Calculated properties

Calculations on the recoil ejection of SiHF2 from the surface of H-passivated Si(111) (initially one H per top-layer Si) with HF added at a coverage of 1.7 nm⁻² (kick along the outward normal to the group SiHF2 as a whole, which has 1 Si-Si bond to the surface and whose Si lies 0.65 Å below the highest atom, 1.15 nm² cell at 0 K, one trajectory after a recoil of 4.473 eV) with r²SCAN molecular dynamics yield a magnetic moment within the SiHF2's atomic spheres (at 14.8 fs) of 0.00 μB, a magnetic moment within the SiHF2's atomic spheres (at 31.3 fs) of 0.00 μB, a magnetic moment within the SiHF2's atomic spheres (at 50.8 fs) of 0.00 μB, a magnetic moment within the SiHF2's atomic spheres (at 77.8 fs) of 0.00 μB and a magnetic moment within the SiHF2's atomic spheres (at 115.3 fs) of 0.36 μB.